{"formula": "ZrNiGa5", "sg": "P4/mmm, no. 123", "xc": "DFT-r2SCAN", "ħω_p (intraband, unscreened) [eV]": 5.62, "smallest eigenvalue of the unscreened plasma frequency tensor [eV]": 4.12, "lowest volume plasmon energy E_p [eV]": 15.24, "plasmonic figure of merit −ε′/ε″ at 633 nm": 0.07, "opaque-surface solar absorptance α_sol [%]": 37, "T_vis of a 10 nm film [%]": 20}
{"formula": "Ba2Sr3Ge3Si4", "sg": "P-62m, no. 189", "xc": "DFT-r2SCAN", "ħω_p (intraband, unscreened) [eV]": 2.26, "smallest eigenvalue of the unscreened plasma frequency tensor [eV]": 0.83, "lowest volume plasmon energy E_p [eV]": 12.05, "opaque-surface solar absorptance α_sol [%]": 59, "T_vis of a 10 nm film [%]": 35, "width of the hyperbolic region [eV]": 0.22}
{"formula": "Fe2CrAl", "sg": "P4/mmm", "xc": "DFT-r2SCAN", "ħω_p (intraband, unscreened) [eV]": 3.28, "lowest volume plasmon energy E_p [eV]": 17.42, "opaque-surface solar absorptance α_sol [%]": 42, "T_vis of a 10 nm film [%]": 16, "width of the hyperbolic region [eV]": 0.00, "average imaginary part of the interband relative permittivity (800–2500 nm)": 41}
{"formula": "CeCoPH", "sg": "P4/nmm, no. 129", "xc": "DFT-r2SCAN", "ħω_p (intraband, unscreened) [eV]": 2.33, "lowest volume plasmon energy E_p [eV]": 16.36, "opaque-surface solar absorptance α_sol [%]": 53, "T_vis of a 10 nm film [%]": 27, "width of the hyperbolic region [eV]": 0.00, "average imaginary part of the interband relative permittivity (800–2500 nm)": 20}
{"formula": "LaYNiCu", "sg": "F-43m, no. 216", "xc": "DFT-r2SCAN", "ħω_p (intraband, unscreened) [eV]": 4.59, "lowest volume plasmon energy E_p [eV]": 11.85, "opaque-surface solar absorptance α_sol [%]": 42, "T_vis of a 10 nm film [%]": 33, "average imaginary part of the interband relative permittivity (800–2500 nm)": 25}
{"formula": "LaYNi4Sn2", "sg": "P-6m2", "xc": "DFT-r2SCAN", "ħω_p (intraband, unscreened) [eV]": 4.69, "smallest eigenvalue of the unscreened plasma frequency tensor [eV]": 3.73, "lowest volume plasmon energy E_p [eV]": 13.15, "plasmonic figure of merit −ε′/ε″ at 633 nm": 0.14, "opaque-surface solar absorptance α_sol [%]": 44, "T_vis of a 10 nm film [%]": 36}
{"formula": "MoBe12", "sg": "I4/mmm, no. 139", "xc": "DFT-r2SCAN", "ħω_p (intraband, unscreened) [eV]": 4.14, "smallest eigenvalue of the unscreened plasma frequency tensor [eV]": 3.66, "lowest volume plasmon energy E_p [eV]": 20.41, "plasmonic figure of merit −ε′/ε″ at 633 nm": 0.27, "opaque-surface solar absorptance α_sol [%]": 44, "T_vis of a 10 nm film [%]": 38}
{"formula": "CaNi2SiP", "sg": "P4/nmm, no. 129", "xc": "DFT-r2SCAN", "ħω_p (intraband, unscreened) [eV]": 4.97, "lowest volume plasmon energy E_p [eV]": 17.43, "plasmonic figure of merit −ε′/ε″ at 633 nm": 0.40, "opaque-surface solar absorptance α_sol [%]": 40, "T_vis of a 10 nm film [%]": 40, "width of the hyperbolic region [eV]": 0.00}
{"formula": "Zr2InAl2", "sg": "P4/mbm, no. 127", "xc": "DFT-r2SCAN", "ħω_p (intraband, unscreened) [eV]": 2.84, "smallest eigenvalue of the unscreened plasma frequency tensor [eV]": 2.63, "lowest volume plasmon energy E_p [eV]": 14.86, "opaque-surface solar absorptance α_sol [%]": 47, "T_vis of a 10 nm film [%]": 23, "width of the hyperbolic region [eV]": 0.00}
{"formula": "Ag6Al5", "sg": "P-1", "xc": "DFT-r2SCAN", "ħω_p (intraband, unscreened) [eV]": 6.10, "smallest eigenvalue of the unscreened plasma frequency tensor [eV]": 5.26, "lowest volume plasmon energy E_p [eV]": 11.44, "plasmonic figure of merit −ε′/ε″ at 633 nm": 0.97, "opaque-surface solar absorptance α_sol [%]": 23, "T_vis of a 10 nm film [%]": 21}
{"formula": "MgZrAgIn", "sg": "Pmmm, no. 47", "xc": "DFT-r2SCAN", "ħω_p (intraband, unscreened) [eV]": 4.26, "smallest eigenvalue of the unscreened plasma frequency tensor [eV]": 3.46, "lowest volume plasmon energy E_p [eV]": 12.82, "opaque-surface solar absorptance α_sol [%]": 48, "T_vis of a 10 nm film [%]": 37, "width of the hyperbolic region [eV]": 0.00}
{"formula": "Sr2ZnAl2", "sg": "Immm, no. 71", "xc": "DFT-r2SCAN", "ħω_p (intraband, unscreened) [eV]": 3.85, "smallest eigenvalue of the unscreened plasma frequency tensor [eV]": 2.10, "lowest volume plasmon energy E_p [eV]": 10.57, "plasmonic figure of merit −ε′/ε″ at 633 nm": 0.25, "opaque-surface solar absorptance α_sol [%]": 40, "T_vis of a 10 nm film [%]": 28}
{"formula": "MgHfRh2", "sg": "Fm-3m, no. 225", "xc": "DFT-r2SCAN", "ħω_p (intraband, unscreened) [eV]": 3.16, "lowest volume plasmon energy E_p [eV]": 13.62, "plasmonic figure of merit −ε′/ε″ at 633 nm": 0.79, "opaque-surface solar absorptance α_sol [%]": 41, "T_vis of a 10 nm film [%]": 48, "average imaginary part of the interband relative permittivity (800–2500 nm)": 53}
{"formula": "Ca3GaSn12", "sg": "P4/mmm, no. 123", "xc": "DFT-r2SCAN", "ħω_p (intraband, unscreened) [eV]": 4.89, "smallest eigenvalue of the unscreened plasma frequency tensor [eV]": 4.52, "lowest volume plasmon energy E_p [eV]": 13.19, "plasmonic figure of merit −ε′/ε″ at 633 nm": 1.6, "opaque-surface solar absorptance α_sol [%]": 17, "T_vis of a 10 nm film [%]": 16}
{"formula": "La4Cu2Ag5", "sg": "P2/m, no. 10", "xc": "DFT-r2SCAN", "ħω_p (intraband, unscreened) [eV]": 3.43, "smallest eigenvalue of the unscreened plasma frequency tensor [eV]": 3.16, "lowest volume plasmon energy E_p [eV]": 10.77, "plasmonic figure of merit −ε′/ε″ at 633 nm": 0.59, "opaque-surface solar absorptance α_sol [%]": 37, "T_vis of a 10 nm film [%]": 40}
{"formula": "Sr2RhIrZn6", "sg": "R-3m", "xc": "DFT-r2SCAN", "ħω_p (intraband, unscreened) [eV]": 3.48, "smallest eigenvalue of the unscreened plasma frequency tensor [eV]": 3.19, "lowest volume plasmon energy E_p [eV]": 11.97, "opaque-surface solar absorptance α_sol [%]": 53, "T_vis of a 10 nm film [%]": 41, "width of the hyperbolic region [eV]": 0.00}
{"formula": "BaMg2Si2", "sg": "P21/m, no. 11", "xc": "DFT-r2SCAN", "ħω_p (intraband, unscreened) [eV]": 2.12, "smallest eigenvalue of the unscreened plasma frequency tensor [eV]": 0.50, "lowest volume plasmon energy E_p [eV]": 11.90, "opaque-surface solar absorptance α_sol [%]": 54, "T_vis of a 10 nm film [%]": 22, "width of the hyperbolic region [eV]": 0.09}
{"formula": "CaMg2In", "sg": "F-43m, no. 216", "xc": "DFT-r2SCAN", "ħω_p (intraband, unscreened) [eV]": 5.45, "lowest volume plasmon energy E_p [eV]": 11.07, "interband absorption edge [eV]": 0.69, "plasmonic figure of merit −ε′/ε″ at 633 nm": 0.42, "opaque-surface solar absorptance α_sol [%]": 33, "T_vis of a 10 nm film [%]": 16}
{"formula": "Ti2Nb2VB6", "sg": "Cmmm, no. 65", "xc": "DFT-r2SCAN", "ħω_p (intraband, unscreened) [eV]": 3.21, "smallest eigenvalue of the unscreened plasma frequency tensor [eV]": 2.55, "lowest volume plasmon energy E_p [eV]": 22.17, "opaque-surface solar absorptance α_sol [%]": 44, "T_vis of a 10 nm film [%]": 22, "width of the hyperbolic region [eV]": 0.00}
{"formula": "Ba2PdGe3", "sg": "Fmmm, no. 69", "xc": "DFT-r2SCAN", "ħω_p (intraband, unscreened) [eV]": 2.55, "smallest eigenvalue of the unscreened plasma frequency tensor [eV]": 1.46, "lowest volume plasmon energy E_p [eV]": 11.22, "opaque-surface solar absorptance α_sol [%]": 57, "T_vis of a 10 nm film [%]": 43, "width of the hyperbolic region [eV]": 0.00}
{"formula": "TiFeNiSn", "sg": "F-43m, no. 216", "xc": "DFT-r2SCAN", "ħω_p (intraband, unscreened) [eV]": 3.25, "lowest volume plasmon energy E_p [eV]": 15.54, "opaque-surface solar absorptance α_sol [%]": 49, "T_vis of a 10 nm film [%]": 23, "average imaginary part of the interband relative permittivity (800–2500 nm)": 27}
{"formula": "TiNi6Ge", "sg": "P4/mmm", "xc": "DFT-r2SCAN", "ħω_p (intraband, unscreened) [eV]": 2.29, "smallest eigenvalue of the unscreened plasma frequency tensor [eV]": 2.22, "lowest volume plasmon energy E_p [eV]": 16.21, "plasmonic figure of merit −ε′/ε″ at 633 nm": 0.32, "opaque-surface solar absorptance α_sol [%]": 35, "T_vis of a 10 nm film [%]": 15}
{"formula": "Sr2BiF2", "sg": "I4/mmm, no. 139", "xc": "DFT-r2SCAN", "ħω_p (intraband, unscreened) [eV]": 4.35, "smallest eigenvalue of the unscreened plasma frequency tensor [eV]": 0.04, "lowest volume plasmon energy E_p [eV]": 2.57, "energy width of the transparent range above the plasmon [eV]": 1.15, "plasmonic figure of merit −ε′/ε″ at 633 nm": 1.6, "opaque-surface solar absorptance α_sol [%]": 43}
{"formula": "Mg3Pd2AgIn3", "sg": "P-62m, no. 189", "xc": "DFT-r2SCAN", "ħω_p (intraband, unscreened) [eV]": 5.75, "smallest eigenvalue of the unscreened plasma frequency tensor [eV]": 5.70, "lowest volume plasmon energy E_p [eV]": 11.70, "plasmonic figure of merit −ε′/ε″ at 633 nm": 1.2, "opaque-surface solar absorptance α_sol [%]": 27, "T_vis of a 10 nm film [%]": 31}
{"formula": "NaYbSe2", "sg": "R-3m, no. 166", "xc": "DFT-r2SCAN", "ħω_p (intraband, unscreened) [eV]": 1.42, "lowest volume plasmon energy E_p [eV]": 14.83, "opaque-surface solar absorptance α_sol [%]": 81, "T_vis of a 10 nm film [%]": 92, "average imaginary part of the interband relative permittivity (800–2500 nm)": 4.9}
{"formula": "V2RhAl2", "sg": "I4/mmm, no. 139", "xc": "DFT-r2SCAN", "ħω_p (intraband, unscreened) [eV]": 4.02, "smallest eigenvalue of the unscreened plasma frequency tensor [eV]": 2.73, "lowest volume plasmon energy E_p [eV]": 18.84, "opaque-surface solar absorptance α_sol [%]": 48, "T_vis of a 10 nm film [%]": 24, "width of the hyperbolic region [eV]": 0.00}
{"formula": "Mg6Rh5Bi", "sg": "Immm", "xc": "DFT-r2SCAN", "ħω_p (intraband, unscreened) [eV]": 4.28, "smallest eigenvalue of the unscreened plasma frequency tensor [eV]": 3.69, "lowest volume plasmon energy E_p [eV]": 14.92, "plasmonic figure of merit −ε′/ε″ at 633 nm": 0.63, "opaque-surface solar absorptance α_sol [%]": 35, "T_vis of a 10 nm film [%]": 30}
{"formula": "Ti8C3P2N3", "sg": "P-3m1", "xc": "DFT-r2SCAN", "ħω_p (intraband, unscreened) [eV]": 2.65, "smallest eigenvalue of the unscreened plasma frequency tensor [eV]": 2.17, "lowest volume plasmon energy E_p [eV]": 16.72, "plasmonic figure of merit −ε′/ε″ at 633 nm": 0.40, "opaque-surface solar absorptance α_sol [%]": 41, "T_vis of a 10 nm film [%]": 32}
{"formula": "Sc4GaC2S", "sg": "P-6m2, no. 187", "xc": "DFT-r2SCAN", "ħω_p (intraband, unscreened) [eV]": 2.97, "smallest eigenvalue of the unscreened plasma frequency tensor [eV]": 0.16, "lowest volume plasmon energy E_p [eV]": 14.60, "interband absorption edge [eV]": 0.42, "opaque-surface solar absorptance α_sol [%]": 57, "T_vis of a 10 nm film [%]": 36}
{"formula": "Zr5In2C3", "sg": "R-3m, no. 166", "xc": "DFT-r2SCAN", "ħω_p (intraband, unscreened) [eV]": 3.56, "smallest eigenvalue of the unscreened plasma frequency tensor [eV]": 1.43, "lowest volume plasmon energy E_p [eV]": 15.78, "opaque-surface solar absorptance α_sol [%]": 49, "T_vis of a 10 nm film [%]": 25, "width of the hyperbolic region [eV]": 0.00}
{"formula": "InGa5", "sg": "P4/mmm, no. 123", "xc": "DFT-r2SCAN", "ħω_p (intraband, unscreened) [eV]": 11.15, "smallest eigenvalue of the unscreened plasma frequency tensor [eV]": 10.25, "lowest volume plasmon energy E_p [eV]": 13.06, "plasmonic figure of merit −ε′/ε″ at 633 nm": 3.3, "opaque-surface solar absorptance α_sol [%]": 7, "T_vis of a 10 nm film [%]": 9}
{"formula": "CaCu2P4", "sg": "Fddd, no. 70", "xc": "DFT-r2SCAN", "ħω_p (intraband, unscreened) [eV]": 1.55, "smallest eigenvalue of the unscreened plasma frequency tensor [eV]": 1.40, "lowest volume plasmon energy E_p [eV]": 17.49, "opaque-surface solar absorptance α_sol [%]": 62, "T_vis of a 10 nm film [%]": 32, "width of the hyperbolic region [eV]": 0.00}